Simulation summary

1. FeF2(CO)2⁻ + CO channel of dissociative attachment to FeF2(CO)3 in the gas phase: ωB97M-V//ωB97X-D3(BJ) (remark: not checked against measurements; a ground state's spin is unsure; spin-contaminated) thermodynamic threshold energy at 0 K -1.41 eV
2. HF2⁻-mediated cleavage of the Si-O bond of SiH3-OH in water, 3 further explicit waters, etchant at 1 mol/L, associative path: r2SCAN-D4/SMD//B3LYP-D4 (remark: this method missed its lab check) free energy of the pre-reaction complex with respect to the isolated reactants at 25 °C 11.1 kJ mol⁻¹, Gibbs activation energy ΔG‡ of TS1 measured from the separate reactants (2 H transfers with formation of the Si-F bond, 25 °C) 46.6 kJ mol⁻¹, Gibbs free energy of the first intermediate (adduct) relative to the separated reactants at 25 °C 25.2 kJ mol⁻¹, G(TS2, 2 H transfers) − G(separated reactants) at 25 °C 27.2 kJ mol⁻¹, ΔG(separated reactants → adduct Int2) at 25 °C 11.8 kJ mol⁻¹, ΔGPC relative to isolated reactants (T = 25 °C) -7.6 kJ mol⁻¹
3. RhSi [Pnma], isolated 0.64 nm thick (001) slab, 8 atomic layers, both faces Si-terminated and cut 0.93 Å above the next Rh layer, 300 K, current along [010]: PBEsol on rescaled r2SCAN geometries (remark: not checked against measurements) ballistic conductance per unit width at E − EF = -0.2 eV 6.32 G₀/nm, ballistic conductance per unit width at E − EF = -0.1 eV 6.03 G₀/nm, ballistic conductance per unit width at E − EF = +0.1 eV 3.99 G₀/nm, ballistic conductance per unit width at E − EF = +0.2 eV 5.52 G₀/nm
4. V_N in the a-HfO2/TaN(001) stack (two TaN(001) electrodes, O excess of 4.8 nm⁻²), in the electrode's outer plane at interface 1, at a site bonded to 1 Hf + 5 Ta, 8.0×10¹³ per cm²: HSE06 (remark: one site in one model; includes a wider rearrangement of the stack; not checked against measurements) E_form (EF = electrode Fermi level, μ referenced to molecular N2) 2.08 eV
5. gaseous FeO⁺, sextet, cation of: iron monoxide: B2GP-PLYP-D3(BJ)//ωB97X-D3(BJ) (remark: the quartet is spin-contaminated, so the true gap may differ much) Eel(quartet) − Eel(sextet) 0.69 eV
6. clean Pt(111), one impact of a neutral 14.3 eV Xe atom, incident at 45° from the normal, on a line that passes 0.88 Å from Pt at the top and 1.29 Å from Pt at the top, slab at 0 K: r2SCAN molecular dynamics (remark: one trajectory, not a mean) maximum xenon penetration past the outermost surface atom (negative if short of it) -1.67 Å, distance of closest approach between the projectile and any Pt atom 1.96 Å, max. recoil KE of any Pt slab atom 5.86 eV
7. clean Ta-terminated θ-TaN(0001) surface with an adsorbed Pd_6 cluster, unreacted with the surface: r2SCAN+rVV10 (remark: this method missed its lab check; a larger cell may hold a lower, longer shape; the program warned about an electronic state; the slab's magnetism may be an artefact) energy of the heaped or upright form less the flat-lying form 2.50 eV
8. H/Si(001)-(2×1) (fully covered apart from the reacting sites), band of the Si-H stretch of SiH bonded to Ge and two Si (one mode per cell) at the reacting site after the step GeH4(g) → GeH3* + H* (at the two atoms of one dimer (bare Si and bare Ge)), 2.4 nm² cell: PBEsol (remark: not checked against measurements; the product may have lower forms; rough, from few k-points) IR intensity per cell summed over both in-plane directions 56 km/mol
9. LaF3(0001), reaction La* + 3 F* + en(g) → La vacancy + LaF3(en)(g) (en = ethylenediamine) at a top La atom (originally bonded to 9 F), 1.33 nm² cell: ωB97M-V//r2SCAN+rVV10 (remark: not checked against measurements) overall reaction energy per atom removed 4.87 eV
10. the gas-phase dissociative ionization e⁻ + Mg(SH) → Mg⁺ + SH + 2 e⁻: CCSD(T)//ωB97X-D3(BJ) (remark: not checked against measurements) thermodynamic threshold energy at 0 K 9.59 eV
11. amorphous SiO2 with 4.1 OH per nm², O atom (in C2F3O2; bonded to C, and to Si of the surface) of the adsorbed product of the step OH* + CF3COOH → O2CCF3* + H2O, coverage 0.69 per nm²: r2SCAN+rVV10 (remark: one small patch, and a learned potential made the glass; the surface is metastable, as it has a lower form; the product may have lower forms) length of the O–C bond 1.32 Å, d(O–Si_surf) 1.67 Å, vertical offset Δz from the highest non-H atom of the pre-adsorption surface -0.5 Å
12. reaction Ru(cyclo[C(C(CH3)2)CHCHC(CH3)CHCH])* → Ru* + cyclo[C(C(CH3)2)CHCHC(CH3)CHCH]* on Ru(10-11): rev-vdW-DF2 (remark: this method puts whole depositions too far uphill) reaction energy E_rxn, non-interacting separate adsorbates -0.16 eV